First-principles data

According to r²SCAN, tetragonal SrTiO3 (I4/mcm) has a ρ of 5.11 g/cm3, a decomposition energy (negative if stable) of -47 meV per atom and a cohesive energy of the solid of 6.45 eV/atom. As measured, SrTiO3 (Pm-3m) has a density of 5.13 g/cm³ (synthetic). At the r²SCAN level, Ni2GaAl2 (I4mm) shows a net magnetic moment μ of 0.0 Bohr magnetons per atom.